Simulation summary

Q: What does r2SCAN + spin-orbit coupling give for hole carriers in Li3PrSb2 (P-3m1) (remark: The undoped crystal's own electrons and holes change the coefficient by 10 μV/K or more up to 10¹⁹ per cm³ at 300 K, up to 10²⁰ at 600 K and up to 10²⁰ at 900 K, and the second set's often at heavier doping and lower temperature too. Those values, of which some even have their sign reversed, hang on the overlap, and on giving electrons and holes the same relaxation time. r2SCAN can close a real gap. In the DFT code and without spin-orbit coupling, HSE06 gives these bands a gap of 0.07 eV)?
A: The S (600 K, doping 1e+18 cm⁻³) is -35 μV K⁻¹, the S (600 K, doping 1e+19 cm⁻³) is -26 μV K⁻¹, the S (600 K, doping 1e+20 cm⁻³) is 57 μV K⁻¹ and the S (600 K, doping 1e+21 cm⁻³) is 45 μV K⁻¹.

Task: estimate the HSE06 + spin-orbit coupling result for hole carriers in tetragonal Cu3AsS4.
Answer: S (600 K, doping 1e+18 cm⁻³) 661 μV K⁻¹, S (600 K, doping 1e+19 cm⁻³) 477 μV K⁻¹, S (600 K, doping 1e+20 cm⁻³) 282 μV K⁻¹ and S (600 K, doping 1e+21 cm⁻³) 111 μV K⁻¹

Task: estimate the HSE06 + spin-orbit coupling result for n-type conduction in CdZn7Se8 (F-43m).
Answer: S (600 K, doping 1e+18 cm⁻³) -328 μV K⁻¹, S (600 K, doping 1e+19 cm⁻³) -149 μV K⁻¹ and S (600 K, doping 1e+20 cm⁻³) -44 μV K⁻¹

Q: What does r2SCAN + spin-orbit coupling give for hole carriers in antiperovskite Na3OCl (remark: The holes are so heavy that they may hop rather than move in bands, which the calculation assumes)?
A: The S (600 K, doping 1e+18 cm⁻³) is 910 μV K⁻¹, the S (600 K, doping 1e+19 cm⁻³) is 712 μV K⁻¹, the S (600 K, doping 1e+20 cm⁻³) is 514 μV K⁻¹ and the S (600 K, doping 1e+21 cm⁻³) is 317 μV K⁻¹.

Q: What does r2SCAN + spin-orbit coupling give for n-type conduction in zircon-type ZrSiO4?
A: The S (600 K, doping 1e+18 cm⁻³) is -840 μV K⁻¹, the S (600 K, doping 1e+19 cm⁻³) is -642 μV K⁻¹, the S (600 K, doping 1e+20 cm⁻³) is -443 μV K⁻¹ and the S (600 K, doping 1e+21 cm⁻³) is -245 μV K⁻¹.

Task: estimate the r2SCAN + spin-orbit coupling result for n-type conduction in As2O5 (P2_12_12_1).
Answer: S (600 K, doping 1e+18 cm⁻³) -470 μV K⁻¹, S (600 K, doping 1e+19 cm⁻³) -275 μV K⁻¹ and S (600 K, doping 1e+20 cm⁻³) -108 μV K⁻¹

Task: estimate the HSE06 + spin-orbit coupling result for hole carriers in CdZnS2 (I-42d).
Answer: S (600 K, doping 1e+18 cm⁻³) 678 μV K⁻¹, S (600 K, doping 1e+19 cm⁻³) 480 μV K⁻¹, S (600 K, doping 1e+20 cm⁻³) 288 μV K⁻¹ and S (600 K, doping 1e+21 cm⁻³) 121 μV K⁻¹

Task: estimate the HSE06 + spin-orbit coupling result for hole carriers in K2SiP2 (Ibam).
Answer: S (600 K, doping 1e+18 cm⁻³) 668 μV K⁻¹, S (600 K, doping 1e+19 cm⁻³) 470 μV K⁻¹, S (600 K, doping 1e+20 cm⁻³) 276 μV K⁻¹ and S (600 K, doping 1e+21 cm⁻³) 98 μV K⁻¹